thermal ALD of Ni2Si on Ni-terminated δ-Ni2Si(100) (axes b < a < c) from Ni(tmeda)Cl2, then SiH2Cl2, doses: 10 Pa for 2 s then 100 Pa for 10 s, with 5 s purges, tmeda: tetramethylethylenediamine; a mean-field microkinetic model on rev-vdW-DF2 (worse than guessing on published processes) (remark: this model missed its lab check; growth from the precursor alone may be false; the model has no sink for the precursor's carbon, so any that stays limits growth; some by-products' volatility is assumed; saturation is unsure, as dense layers rebuild the surface; by-products leave only because the model's crowding weakens their binding; self-limited growth, off the film's composition; the amount may depend on the film's assumed reach); net Ni growth per cycle (100 °C) 16 atoms/nm²; net Si growth per cycle (100 °C) 31 atoms/nm²; net Ni growth per cycle (200 °C) 26 atoms/nm²; net Si growth per cycle (200 °C) 51 atoms/nm²
thermal ALD of NiSi2 on Si-terminated NiSi2(111) from Ni(CH2CHCH2)Cp, then SiCl4, then H2, doses: 10 Pa for 2 s then 100 Pa for 10 s then 100 Pa for 10 s, with 5 s purges; a mean-field microkinetic model on RPBE//rev-vdW-DF2 (worse than guessing on published processes) (remark: this model missed its lab check; growth from the precursor alone may be false; the model has no sink for the precursor's carbon, so any that stays limits growth; saturation is unsure, as dense layers rebuild the surface; no growth of NiSi2, with solid SiC favoured; that may be false, as this functional puts deposition too far uphill); net Ni growth per cycle (100 °C) 0.00 atoms/nm²; net Si growth per cycle (100 °C) 0.00 atoms/nm²
NiSi film grown by thermal ALD from sequential Ni(CH₂CHCH₂)₂ and SiH₂I₂ exposures, in that order, on Ni/Si-terminated NiSi(111), doses: 10 Pa for 2 s then 100 Pa for 10 s, with 5 s purges; a mean-field microkinetic model on RPBE//rev-vdW-DF2 (worse than guessing on published processes) (remark: this model missed its lab check; growth from the precursor alone may be false; the model has no sink for the precursor's carbon, so any that stays limits growth; some by-products' volatility is assumed; no growth of NiSi, with solid C favoured; that may be false, as this functional puts deposition too far uphill; not yet steady); net Ni growth per cycle (100 °C) 0.00 atoms/nm²; net Si growth per cycle (100 °C) 0.0080 atoms/nm²; net Ni growth per cycle (300 °C) 0.033 atoms/nm²; net Si growth per cycle (300 °C) 0.033 atoms/nm²